Relaxed structures from a DFT study of interstitial Al at the C core of the basal 30° Shockley partial in SiC (P63mc)

They can include metastable forms and reference structures, such as a clean host or a free molecule. Learned potentials proposed many of the starting structures, and made any amorphous part.

The defect in the dipole's cell (AlC448Si448, charge -3), relaxed in r2SCAN:
897
Lattice="19.1785 -20.1684 -0.681 18.2296 20.1684 0.7312 0 0 12.3107" pbc="T T T"
Si 20.823 -2.2 0.136
C 15.396 -0.335 0.074
C 17.263 -17.956 0.189
Si 20.828 -17.333 0.192
C 20.885 -15.441 0.25
C 20.901 -5.355 0.244
Si 19.11 -4.731 0.231
C 13.758 -2.873 0.244
C 19.06 -2.836 0.162
C 24.434 -2.802 0.187
Si 10.169 -2.395 0.209
Si 15.505 -2.222 0.179
Si 26.21 -2.138 0.198
C 10.166 -0.537 0.212
C 15.551 -15.434 0.289
Si 19.112 -14.813 0.263
C 19.145 -12.913 0.3
C 24.503 -12.926 0.32
Si 15.589 -12.292 0.333
Si 20.928 -12.293 0.299
C 15.594 -10.404 0.328
C 20.934 -10.398 0.306
Si 17.372 -9.775 0.305
Si 22.716 -9.765 0.326
C 17.365 -7.881 0.285
C 22.708 -7.862 0.318
Si 15.585 -7.265 0.297
Si 20.921 -7.246 0.285
C 15.568 -5.379 0.269
Si 13.787 -4.766 0.297
Si 24.476 -4.698 0.279
C 13.809 -12.904 0.373
C 10.258 -10.391 0.43
C 26.289 -10.404 0.386
Si 12.038 -9.775 0.378
C 12.033 -7.891 0.355
Si 10.253 -7.28 0.411
Si 26.286 -7.214 0.392
C 10.248 -5.404 0.411
C 26.282 -5.301 0.359
Si 28.071 -9.771 0.451
C 28.066 -7.857 0.475
Si 8.46 -4.798 0.494
Si 29.894 -4.7 0.541
C 8.445 -2.931 0.535
C 31.671 -5.353 0.595
C 29.937 -2.804 0.602
Si 4.992 -2.215 0.646
C 3.212 -2.845 0.662
Si 31.751 -2.19 0.687
C 5.058 -0.325 0.734
Si 8.578 0.247 0.655
C 31.875 -0.299 0.835
Si 3.313 0.315 0.767
Si 35.413 0.326 0.835
Si 30.142 0.348 0.91
C 3.418 2.204 0.87
Si 7.034 2.788 0.94
C 8.829 2.119 0.995
C 30.199 2.242 1.026
Si 33.736 2.845 0.961
C 7.085 4.688 0.997
Si 5.298 5.335 0.966
Si 7.112 7.856 1.044
Si 28.481 2.972 1.143
Si 10.692 5.288 1.119
Si 32.02 5.37 1.074
C 10.691 7.208 1.126
C 12.498 4.676 1.249
C 28.489 4.827 1.166
Si 26.712 5.419 1.244
C 26.71 7.297 1.236
Si 12.471 7.849 1.205
Si 28.491 7.903 1.178
C 12.464 9.752 1.215
Si 24.927 10.401 1.229
C 24.928 12.281 1.224
Si 12.471 12.922 1.246
C 24.998 2.252 1.316
Si 12.526 2.774 1.336
C 23.182 4.753 1.324
Si 16.076 5.345 1.325
Si 21.406 5.372 1.344
C 16.053 7.243 1.283
C 21.385 7.264 1.311
Si 17.828 7.875 1.305
Si 23.156 7.897 1.287
C 17.818 9.764 1.292
C 23.15 9.776 1.267
Si 14.247 10.388 1.26
Si 19.596 10.399 1.292
C 14.251 12.289 1.279
C 19.601 12.291 1.299
Si 17.825 12.916 1.306
Si 23.157 12.912 1.269
C 17.849 14.803 1.338
C 23.171 14.792 1.299
Si 16.077 15.438 1.336
Si 21.406 15.434 1.335
Si 25.078 0.353 1.438
C 14.343 2.18 1.413
C 19.707 2.215 1.427
Si 17.918 2.835 1.424
Si 23.225 2.865 1.373
C 17.866 4.724 1.358
C 16.125 17.332 1.397
Si 17.915 17.967 1.415
C 23.347 -0.298 1.528
Si 19.807 0.32 1.535
C 17.991 19.859 1.493
C 18.058 -0.323 1.575
Si 14.47 0.29 1.587
C 19.925 -17.959 1.717
Si 18.162 -17.329 1.737
C 16.395 -2.847 1.731
C 21.736 -2.824 1.697
Si 18.154 -2.212 1.687
Si 23.506 -2.182 1.691
C 12.723 -0.366 1.706
C 18.214 -15.438 1.795
Si 16.447 -14.81 1.828
Si 21.79 -14.817 1.8
C 21.821 -12.915 1.836
Si 18.256 -12.294 1.843
C 18.262 -10.402 1.843
Si 20.041 -9.771 1.841
C 14.698 -7.883 1.847
C 20.033 -7.872 1.825
Si 18.25 -7.255 1.817
C 18.228 -5.366 1.781
C 23.585 -5.336 1.82
Si 16.443 -4.742 1.792
Si 21.786 -4.719 1.777
C 27.206 -2.723 1.817
Si 12.923 -2.3 1.8
Al 10.841 -0.881 1.847
C 16.475 -12.913 1.864
Si 12.928 -12.277 1.921
Si 23.608 -12.298 1.857
C 12.929 -10.397 1.909
C 23.612 -10.397 1.871
Si 14.705 -9.775 1.87
Si 25.395 -9.763 1.915
C 25.389 -7.849 1.92
Si 12.917 -7.27 1.882
Si 23.6 -7.232 1.861
C 12.904 -5.382 1.864
Si 11.122 -4.774 1.935
Si 27.192 -4.656 1.904
C 11.1 -2.872 1.913
Si 9.367 -9.77 1.977
C 9.364 -7.891 1.962
Si 7.587 -7.274 2.025
Si 28.965 -7.226 2.032
C 28.975 -5.32 2.049
C 7.593 -5.402 2.052
Si 5.83 -4.748 2.107
Si 7.636 -2.238 2.13
Si 29.051 -2.158 2.143
Si 32.579 -4.723 2.158
C 5.861 -2.861 2.165
C 32.627 -2.827 2.225
Si 2.344 -2.204 2.214
C 7.714 -0.354 2.231
Si 34.426 -2.198 2.263
C 2.413 -0.313 2.29
Si 0.66 0.323 2.312
Si 5.974 0.291 2.288
Si 27.635 0.551 2.347
C 34.512 -0.307 2.362
Si 32.757 0.333 2.4
C 6.108 2.18 2.446
Si 4.334 2.823 2.429
C 29.271 -0.294 2.454
C 32.84 2.219 2.495
C 4.389 4.717 2.488
Si 9.778 2.722 2.622
Si 31.092 2.861 2.567
C 9.794 4.644 2.627
C 31.124 4.75 2.618
Si 7.999 5.303 2.561
C 8.01 7.22 2.589
C 27.617 2.369 2.707
Si 29.373 5.415 2.698
C 29.38 7.295 2.709
Si 9.793 7.844 2.655
C 9.788 9.753 2.679
Si 11.568 10.39 2.744
Si 25.852 2.918 2.827
C 25.826 4.791 2.801
Si 13.393 5.326 2.795
Si 24.056 5.396 2.847
C 13.376 7.229 2.758
C 24.045 7.282 2.824
Si 15.154 7.864 2.81
Si 20.495 7.884 2.847
Si 25.821 7.904 2.781
C 15.144 9.757 2.805
C 20.486 9.77 2.83
C 25.817 9.779 2.761
Si 16.925 10.394 2.828
Si 22.263 10.404 2.811
C 11.568 12.298 2.769
C 16.929 12.289 2.84
C 22.266 12.291 2.811
Si 15.15 12.915 2.828
Si 20.494 12.917 2.838
C 11.644 2.179 2.904
C 22.357 2.23 2.93
Si 15.238 2.819 2.947
C 15.191 4.71 2.865
C 20.528 4.736 2.894
Si 18.746 5.36 2.889
C 18.722 7.254 2.85
C 15.175 14.805 2.86
C 20.513 14.801 2.869
Si 18.746 15.438 2.886
C 18.789 17.329 2.943
C 26.055 -0.248 2.993
Si 22.45 0.336 3.046
C 17.039 2.204 2.973
Si 20.579 2.848 2.951
C 15.401 -0.334 3.143
C 20.706 -0.312 3.091
Si 17.151 0.309 3.094
C 19.058 -2.836 3.238
Si 20.82 -2.2 3.214
C 17.264 -17.956 3.266
Si 20.829 -17.334 3.269
C 20.886 -15.441 3.328
Si 19.112 -14.813 3.34
C 15.569 -5.381 3.347
C 20.9 -5.355 3.322
Si 19.109 -4.731 3.308
C 24.451 -2.789 3.264
Si 15.506 -2.222 3.268
Si 26.238 -2.118 3.282
C 15.552 -15.434 3.365
C 13.81 -12.904 3.449
C 19.145 -12.914 3.377
C 24.503 -12.926 3.398
Si 15.59 -12.292 3.409
Si 20.928 -12.294 3.376
C 15.595 -10.404 3.403
C 20.934 -10.398 3.383
Si 17.372 -9.775 3.382
Si 22.716 -9.766 3.403
C 12.034 -7.89 3.433
C 17.365 -7.881 3.361
C 22.707 -7.863 3.395
Si 15.586 -7.266 3.377
Si 20.921 -7.247 3.363
C 26.284 -5.301 3.435
Si 13.788 -4.77 3.394
Si 24.482 -4.691 3.356
C 13.758 -2.88 3.353
Si 11.904 0.374 3.421
C 10.258 -10.389 3.507
C 26.289 -10.405 3.463
Si 12.038 -9.774 3.455
Si 28.071 -9.771 3.528
Si 10.254 -7.277 3.488
Si 26.286 -7.214 3.468
C 10.253 -5.399 3.493
C 10.279 -0.481 3.541
C 28.067 -7.857 3.552
Si 8.474 -4.782 3.59
Si 29.893 -4.701 3.624
C 31.67 -5.353 3.673
C 8.469 -2.906 3.656
C 3.214 -2.845 3.738
C 29.933 -2.805 3.692
Si 10.212 -2.325 3.67
Si 4.995 -2.214 3.727
Si 31.745 -2.186 3.772
C 5.059 -0.324 3.807
Si 8.639 0.247 3.834
Si 3.314 0.315 3.841
C 31.855 -0.295 3.932
Si 35.415 0.326 3.911
C 3.418 2.204 3.947
Si 30.101 0.355 4.005
Si 7.037 2.787 4.024
Si 33.737 2.846 4.037
Si 5.3 5.334 4.045
C 8.827 2.127 4.089
C 30.202 2.24 4.11
C 7.085 4.688 4.076
Si 7.113 7.855 4.123
Si 28.475 2.928 4.231
C 28.485 4.803 4.247
Si 10.693 5.293 4.203
Si 32.021 5.371 4.151
C 10.691 7.212 4.203
C 12.509 4.71 4.336
Si 26.715 5.413 4.322
C 26.711 7.294 4.314
Si 12.472 7.85 4.283
Si 28.491 7.905 4.255
C 12.465 9.752 4.292
C 23.15 9.776 4.344
Si 14.248 10.389 4.338
Si 24.927 10.402 4.307
C 24.927 12.282 4.302
Si 12.471 12.922 4.323
Si 23.157 12.913 4.347
C 24.997 2.261 4.391
Si 12.546 2.831 4.447
Si 23.226 2.866 4.447
C 17.866 4.725 4.435
C 23.181 4.754 4.401
Si 16.076 5.347 4.404
Si 21.405 5.373 4.421
C 16.053 7.245 4.36
C 21.385 7.265 4.389
Si 17.828 7.875 4.382
Si 23.156 7.897 4.364
C 17.818 9.764 4.369
Si 19.596 10.4 4.37
C 14.251 12.289 4.357
C 19.601 12.291 4.376
Si 17.825 12.916 4.384
C 17.849 14.803 4.415
C 23.171 14.793 4.377
Si 16.078 15.438 4.413
Si 21.407 15.434 4.413
Si 25.115 0.37 4.499
C 14.364 2.196 4.497
C 19.709 2.215 4.504
Si 17.92 2.835 4.502
C 16.126 17.331 4.473
Si 17.916 17.967 4.491
C 23.365 -0.289 4.588
Si 19.807 0.32 4.612
C 17.992 19.859 4.568
C 18.059 -0.322 4.651
Si 14.539 0.299 4.695
C 19.924 -17.959 4.794
Si 18.161 -17.329 4.814
C 16.402 -2.848 4.811
C 21.739 -2.821 4.771
Si 18.156 -2.21 4.765
Si 23.509 -2.174 4.764
C 12.841 -0.359 4.823
C 18.214 -15.438 4.873
Si 16.446 -14.81 4.906
Si 21.789 -14.816 4.877
C 16.475 -12.913 4.941
C 21.821 -12.914 4.914
Si 18.255 -12.294 4.92
Si 23.608 -12.298 4.934
C 18.262 -10.402 4.92
C 23.612 -10.396 4.949
Si 14.708 -9.779 4.948
Si 20.041 -9.771 4.919
C 14.705 -7.893 4.925
C 20.033 -7.873 4.903
Si 18.25 -7.256 4.895
Si 23.6 -7.232 4.937
C 12.922 -5.415 4.947
C 18.23 -5.367 4.858
C 23.586 -5.336 4.894
Si 16.445 -4.742 4.872
Si 21.788 -4.718 4.853
C 27.197 -2.733 4.898
Si 12.868 -2.25 4.903
Si 12.929 -12.278 4.997
C 12.93 -10.398 4.986
Si 25.395 -9.763 4.992
C 9.364 -7.893 5.037
C 25.39 -7.849 4.997
Si 12.926 -7.284 4.964
Si 11.147 -4.81 5.035
Si 27.189 -4.659 4.982
Si 9.367 -9.771 5.054
Si 7.588 -7.272 5.103
Si 28.965 -7.227 5.11
C 7.592 -5.402 5.13
C 28.972 -5.324 5.128
C 11.158 -2.964 5.069
Si 5.831 -4.746 5.186
Si 32.581 -4.724 5.234
C 5.849 -2.862 5.247
Si 7.62 -2.229 5.234
Si 29.022 -2.147 5.222
C 32.632 -2.83 5.301
Si 2.344 -2.204 5.291
Si 34.429 -2.199 5.339
C 7.674 -0.352 5.321
C 2.413 -0.313 5.365
C 34.52 -0.307 5.437
Si 0.66 0.322 5.389
Si 5.961 0.297 5.368
C 29.158 -0.264 5.515
Si 32.77 0.334 5.468
C 6.101 2.185 5.525
Si 4.333 2.825 5.507
C 32.844 2.22 5.572
Si 31.096 2.864 5.641
C 4.388 4.719 5.566
Si 8.002 5.301 5.641
Si 9.789 2.712 5.704
C 9.795 4.645 5.706
C 31.126 4.752 5.694
C 8.01 7.22 5.667
Si 9.793 7.845 5.734
C 27.588 2.372 5.78
Si 29.374 5.417 5.766
C 13.379 7.238 5.84
C 29.38 7.295 5.783
C 9.788 9.754 5.757
C 25.816 9.778 5.838
Si 11.569 10.39 5.822
C 11.568 12.298 5.847
Si 25.838 2.929 5.901
C 15.195 4.717 5.946
C 25.821 4.798 5.88
Si 13.398 5.338 5.883
Si 24.052 5.399 5.925
C 18.723 7.255 5.928
C 24.043 7.284 5.902
Si 15.156 7.867 5.889
Si 20.495 7.884 5.925
Si 25.82 7.903 5.858
C 15.145 9.759 5.883
C 20.486 9.77 5.908
Si 16.925 10.395 5.906
Si 22.263 10.404 5.888
C 16.93 12.29 5.918
C 22.266 12.291 5.888
Si 15.151 12.915 5.906
Si 20.494 12.917 5.916
C 15.176 14.804 5.937
C 20.513 14.801 5.946
C 25.947 -0.287 6.047
C 11.638 2.155 5.95
C 22.361 2.23 6.007
Si 15.247 2.825 6.031
Si 20.581 2.847 6.029
C 20.529 4.736 5.971
Si 18.747 5.36 5.967
Si 18.746 15.438 5.963
C 18.788 17.329 6.019
Si 22.462 0.336 6.115
Si 27.589 0.555 6.144
C 17.049 2.207 6.054
C 15.442 -0.334 6.236
C 20.714 -0.311 6.167
Si 17.171 0.311 6.182
C 17.263 -17.956 6.344
Si 20.827 -17.333 6.346
C 19.062 -2.836 6.316
C 24.434 -2.802 6.342
Si 15.508 -2.222 6.346
Si 20.825 -2.2 6.291
Si 11.798 0.244 6.293
C 15.551 -15.434 6.444
C 20.884 -15.44 6.405
Si 19.112 -14.813 6.418
C 17.367 -7.882 6.44
Si 20.921 -7.247 6.44
C 15.573 -5.382 6.426
C 20.902 -5.355 6.399
Si 19.111 -4.731 6.386
Si 24.476 -4.697 6.434
C 13.769 -2.875 6.422
Si 26.21 -2.138 6.353
C 13.809 -12.905 6.527
C 19.144 -12.913 6.455
C 24.502 -12.925 6.475
Si 15.589 -12.293 6.487
Si 20.928 -12.293 6.454
C 15.595 -10.407 6.482
C 20.934 -10.398 6.461
C 26.289 -10.404 6.541
Si 12.038 -9.778 6.533
Si 17.372 -9.776 6.46
Si 22.716 -9.765 6.481
C 12.034 -7.899 6.511
C 22.709 -7.862 6.473
Si 15.587 -7.266 6.455
Si 26.286 -7.213 6.547
C 26.282 -5.301 6.514
Si 13.792 -4.762 6.467
C 10.228 -0.492 6.502
C 10.257 -10.393 6.584
Si 28.071 -9.771 6.606
C 28.067 -7.857 6.63
Si 10.252 -7.287 6.57
C 10.249 -5.426 6.575
Si 10.243 -2.255 6.606
Si 8.482 -4.773 6.664
Si 29.894 -4.7 6.697
C 8.481 -2.909 6.723
C 31.671 -5.353 6.75
C 3.208 -2.845 6.816
C 29.937 -2.804 6.757
Si 4.988 -2.213 6.805
Si 31.751 -2.19 6.843
C 5.049 -0.324 6.886
Si 8.67 0.229 6.887
Si 3.31 0.316 6.919
C 31.875 -0.299 6.99
Si 35.412 0.326 6.989
C 3.415 2.205 7.024
Si 30.142 0.348 7.065
Si 7.042 2.785 7.099
Si 33.736 2.845 7.116
Si 5.3 5.335 7.122
C 8.823 2.129 7.166
C 30.199 2.242 7.181
C 7.083 4.689 7.154
Si 32.019 5.37 7.229
Si 7.112 7.855 7.2
Si 28.481 2.971 7.299
C 28.489 4.827 7.321
Si 10.696 5.29 7.278
C 10.693 7.212 7.281
Si 28.491 7.902 7.332
C 12.506 4.692 7.406
Si 26.712 5.418 7.399
C 16.055 7.247 7.44
C 26.71 7.296 7.391
Si 12.472 7.853 7.362
Si 23.155 7.896 7.442
C 12.465 9.754 7.371
C 17.818 9.765 7.447
C 23.149 9.776 7.422
Si 14.248 10.389 7.416
Si 19.596 10.4 7.448
Si 24.927 10.4 7.385
C 14.252 12.289 7.435
C 24.927 12.28 7.378
Si 12.471 12.922 7.401
Si 23.157 12.912 7.424
C 24.998 2.252 7.472
Si 12.533 2.788 7.492
Si 23.225 2.865 7.528
C 17.868 4.726 7.514
C 23.182 4.753 7.479
Si 16.079 5.349 7.484
Si 21.405 5.372 7.499
C 21.385 7.264 7.467
Si 17.829 7.876 7.461
C 19.601 12.291 7.453
Si 17.825 12.916 7.462
C 17.848 14.803 7.492
C 23.17 14.791 7.454
Si 16.077 15.438 7.491
Si 21.406 15.434 7.49
Si 25.077 0.353 7.594
C 14.362 2.191 7.569
C 19.712 2.216 7.583
Si 17.923 2.837 7.582
C 16.125 17.332 7.552
Si 17.914 17.967 7.569
C 17.99 19.859 7.647
C 18.073 -0.322 7.734
C 23.346 -0.297 7.684
Si 14.505 0.291 7.744
Si 19.816 0.321 7.693
Si 18.16 -2.21 7.843
Si 23.505 -2.182 7.847
C 12.797 -0.362 7.813
C 19.923 -17.958 7.871
Si 18.161 -17.328 7.892
C 18.233 -5.367 7.936
Si 16.448 -4.742 7.948
Si 21.787 -4.719 7.932
C 16.408 -2.849 7.888
C 21.736 -2.824 7.853
C 18.214 -15.438 7.95
Si 16.447 -14.81 7.983
Si 21.788 -14.816 7.955
C 16.475 -12.913 8.019
C 21.82 -12.913 7.992
Si 18.255 -12.294 7.998
Si 23.607 -12.298 8.012
C 18.263 -10.403 7.998
C 23.611 -10.396 8.026
Si 14.708 -9.779 8.025
Si 20.041 -9.771 7.996
C 14.704 -7.893 8.002
C 20.034 -7.873 7.981
Si 12.924 -7.28 8.037
Si 18.251 -7.256 7.972
Si 23.6 -7.232 8.017
C 12.919 -5.411 8.019
C 23.585 -5.336 7.976
C 27.206 -2.723 7.972
Si 12.851 -2.242 7.952
Si 12.929 -12.28 8.076
C 12.93 -10.401 8.065
Si 9.365 -9.777 8.131
Si 25.395 -9.763 8.07
C 9.36 -7.904 8.115
C 25.389 -7.849 8.075
Si 11.14 -4.79 8.092
Si 27.192 -4.655 8.059
C 11.135 -2.943 8.092
Si 7.588 -7.273 8.178
Si 28.965 -7.225 8.187
C 7.592 -5.404 8.203
C 28.975 -5.32 8.205
Si 5.832 -4.746 8.261
Si 32.579 -4.723 8.313
C 5.85 -2.862 8.321
Si 7.631 -2.23 8.286
Si 29.051 -2.158 8.298
C 32.627 -2.827 8.38
Si 2.339 -2.204 8.367
Si 34.426 -2.198 8.418
C 7.671 -0.353 8.387
C 2.408 -0.313 8.443
Si 5.961 0.295 8.44
C 34.512 -0.307 8.517
Si 0.658 0.323 8.466
Si 27.635 0.551 8.503
C 29.271 -0.294 8.609
Si 32.757 0.333 8.556
C 6.098 2.185 8.6
Si 4.332 2.825 8.583
C 4.386 4.72 8.643
C 32.84 2.219 8.65
Si 31.092 2.861 8.722
Si 8.001 5.303 8.715
C 8.009 7.221 8.744
Si 9.783 2.712 8.765
C 9.793 4.647 8.782
C 31.124 4.75 8.773
Si 9.792 7.845 8.81
C 9.788 9.754 8.835
C 27.617 2.369 8.862
Si 29.373 5.414 8.853
C 13.377 7.232 8.916
C 29.379 7.294 8.864
Si 25.82 7.902 8.936
C 25.815 9.775 8.916
Si 11.568 10.391 8.9
C 11.568 12.299 8.925
C 11.631 2.155 9.015
Si 25.852 2.918 8.982
C 15.194 4.714 9.023
C 25.826 4.791 8.956
Si 13.394 5.328 8.952
Si 18.747 5.36 9.046
Si 24.055 5.395 9.003
C 18.722 7.255 9.007
C 24.044 7.281 8.979
Si 15.154 7.865 8.966
Si 20.495 7.884 9.003
C 15.144 9.758 8.961
C 20.486 9.77 8.985
Si 16.925 10.394 8.983
Si 22.262 10.403 8.966
C 16.93 12.29 8.995
C 22.265 12.29 8.965
Si 15.151 12.915 8.984
Si 20.493 12.917 8.993
C 15.175 14.805 9.015
C 20.512 14.8 9.024
Si 18.745 15.437 9.041
C 26.055 -0.248 9.148
C 17.046 2.206 9.13
C 22.358 2.23 9.086
Si 15.242 2.82 9.1
Si 20.58 2.848 9.108
C 20.528 4.736 9.05
C 18.786 17.329 9.097
Si 22.451 0.336 9.204
C 15.428 -0.334 9.299
C 20.708 -0.312 9.251
Si 11.779 0.245 9.27
Si 17.163 0.31 9.253
C 17.264 -17.956 9.421
Si 20.826 -17.332 9.424
C 19.061 -2.836 9.396
C 24.451 -2.789 9.419
Si 15.503 -2.221 9.414
Si 20.822 -2.2 9.371
Si 26.238 -2.118 9.438
C 15.552 -15.434 9.521
C 20.884 -15.439 9.483
Si 19.112 -14.813 9.495
C 19.144 -12.913 9.533
Si 20.928 -12.293 9.532
C 20.934 -10.398 9.539
Si 17.372 -9.776 9.538
C 17.367 -7.882 9.517
Si 15.587 -7.266 9.53
Si 20.921 -7.247 9.518
C 15.573 -5.382 9.501
C 20.901 -5.355 9.478
Si 13.792 -4.762 9.532
Si 19.111 -4.731 9.464
Si 24.482 -4.691 9.512
C 13.764 -2.876 9.485
C 13.81 -12.905 9.605
C 24.501 -12.924 9.553
Si 15.59 -12.293 9.565
C 15.596 -10.406 9.56
C 26.289 -10.404 9.618
Si 12.038 -9.779 9.61
Si 22.716 -9.766 9.559
C 12.034 -7.899 9.587
C 22.708 -7.863 9.551
Si 10.251 -7.291 9.639
Si 26.286 -7.213 9.623
C 10.246 -5.432 9.638
C 26.284 -5.301 9.59
Si 10.242 -2.255 9.61
C 10.23 -0.482 9.626
C 10.257 -10.392 9.663
Si 28.071 -9.771 9.683
C 28.067 -7.857 9.707
Si 8.48 -4.776 9.732
C 31.67 -5.353 9.828
Si 29.893 -4.701 9.779
C 8.48 -2.909 9.79
C 29.933 -2.805 9.847
C 3.204 -2.846 9.892
Si 4.981 -2.214 9.873
Si 31.746 -2.186 9.928
Si 8.652 0.233 9.928
C 5.04 -0.324 9.958
Si 3.304 0.317 9.994
C 31.855 -0.295 10.087
Si 35.415 0.326 10.067
C 3.414 2.206 10.102
Si 30.101 0.355 10.16
C 8.816 2.132 10.236
Si 7.036 2.788 10.171
Si 33.737 2.846 10.193
C 7.081 4.692 10.23
Si 5.298 5.336 10.198
C 30.202 2.24 10.265
Si 10.693 5.291 10.349
Si 32.021 5.371 10.306
Si 7.111 7.856 10.277
Si 28.476 2.928 10.386
C 28.485 4.803 10.402
C 10.691 7.211 10.358
Si 12.471 7.849 10.439
Si 28.49 7.903 10.41
C 12.465 9.752 10.448
C 24.997 2.261 10.546
Si 12.528 2.794 10.544
C 12.502 4.69 10.481
Si 26.714 5.413 10.477
C 16.053 7.244 10.518
C 21.385 7.264 10.544
C 26.711 7.293 10.469
Si 17.828 7.875 10.538
Si 23.155 7.896 10.52
C 17.818 9.764 10.525
C 23.149 9.775 10.5
Si 14.247 10.389 10.493
Si 19.596 10.399 10.525
Si 24.926 10.399 10.461
C 14.251 12.289 10.512
C 19.601 12.291 10.532
C 24.926 12.278 10.454
Si 12.471 12.922 10.479
Si 17.825 12.916 10.54
Si 23.156 12.911 10.5
C 23.168 14.79 10.529
C 14.354 2.19 10.644
Si 23.226 2.866 10.603
C 17.866 4.725 10.593
C 23.182 4.754 10.557
Si 16.076 5.345 10.56
Si 21.406 5.372 10.577
C 17.849 14.803 10.571
Si 16.078 15.438 10.569
Si 21.404 15.433 10.566
C 16.126 17.331 10.629
Si 17.915 17.967 10.647
C 23.366 -0.289 10.745
Si 25.115 0.37 10.655
C 19.708 2.215 10.662
Si 17.918 2.835 10.659
C 17.992 19.859 10.725
C 12.804 -0.373 10.838
C 18.057 -0.322 10.815
Si 14.508 0.293 10.805
Si 19.806 0.32 10.773
C 21.739 -2.821 10.928
Si 18.155 -2.21 10.921
Si 23.51 -2.174 10.92
C 19.924 -17.959 10.95
Si 18.161 -17.329 10.97
C 18.214 -15.438 11.029
Si 21.788 -14.815 11.033
C 18.23 -5.367 11.014
C 23.586 -5.336 11.05
Si 16.445 -4.741 11.024
Si 21.788 -4.718 11.009
C 16.401 -2.848 10.963
Si 12.859 -2.249 11.003
Si 16.446 -14.81 11.062
C 16.475 -12.913 11.098
C 21.82 -12.913 11.07
Si 18.255 -12.294 11.076
Si 23.608 -12.298 11.089
C 12.93 -10.398 11.143
C 18.262 -10.402 11.077
C 23.612 -10.396 11.104
Si 14.709 -9.779 11.102
Si 20.041 -9.771 11.074
Si 25.395 -9.763 11.148
C 14.705 -7.894 11.079
C 20.033 -7.873 11.059
Si 12.927 -7.285 11.112
Si 18.25 -7.256 11.05
Si 23.6 -7.232 11.093
C 12.923 -5.415 11.091
Si 11.146 -4.821 11.144
Si 27.189 -4.659 11.137
C 11.149 -2.979 11.103
C 27.197 -2.733 11.054
Si 12.929 -12.278 11.153
Si 9.366 -9.773 11.211
C 9.363 -7.895 11.195
C 25.389 -7.848 11.152
Si 7.586 -7.277 11.253
Si 28.965 -7.227 11.265
C 7.586 -5.409 11.274
C 28.973 -5.324 11.283
Si 5.826 -4.75 11.334
Si 7.599 -2.236 11.334
Si 32.581 -4.724 11.39
C 5.836 -2.866 11.391
Si 2.343 -2.205 11.447
Si 29.022 -2.147 11.377
C 7.645 -0.354 11.438
C 32.632 -2.83 11.456
Si 34.429 -2.198 11.495
C 2.413 -0.313 11.524
Si 0.659 0.322 11.546
Si 5.941 0.298 11.507
C 34.521 -0.307 11.592
Si 32.77 0.334 11.624
C 29.158 -0.264 11.67
C 6.098 2.186 11.677
C 32.844 2.22 11.728
Si 4.33 2.827 11.661
C 4.386 4.72 11.721
Si 9.763 2.733 11.827
Si 31.096 2.864 11.797
C 31.126 4.752 11.85
Si 7.996 5.306 11.791
C 8.008 7.222 11.822
C 27.589 2.372 11.935
C 9.79 4.652 11.858
Si 29.374 5.417 11.922
C 29.38 7.295 11.939
Si 9.792 7.844 11.888
C 9.788 9.753 11.913
C 25.821 4.798 12.036
Si 13.39 5.322 12.029
C 13.375 7.227 11.994
Si 15.153 7.863 12.044
Si 25.82 7.903 12.013
C 15.143 9.757 12.039
C 25.816 9.778 11.993
Si 11.568 10.39 11.977
Si 22.263 10.403 12.043
C 11.568 12.298 12.003
C 22.266 12.29 12.044
C 11.611 2.163 12.077
Si 25.838 2.929 12.057
C 15.19 4.709 12.101
C 20.529 4.736 12.128
Si 18.747 5.359 12.123
Si 24.053 5.399 12.08
C 18.723 7.254 12.084
C 24.043 7.284 12.057
Si 20.495 7.884 12.081
C 20.486 9.77 12.063
Si 16.924 10.393 12.061
C 16.93 12.289 12.073
Si 15.151 12.915 12.061
Si 20.494 12.917 12.071
C 15.176 14.804 12.093
C 20.513 14.801 12.102
Si 18.746 15.438 12.119
C 25.948 -0.287 12.203
Si 11.743 0.298 12.166
C 17.037 2.204 12.208
C 22.361 2.23 12.163
Si 15.234 2.817 12.176
Si 20.58 2.847 12.185
C 18.788 17.329 12.176
C 20.713 -0.312 12.324
Si 17.146 0.309 12.335
Si 22.462 0.336 12.272
Si 27.59 0.555 12.299
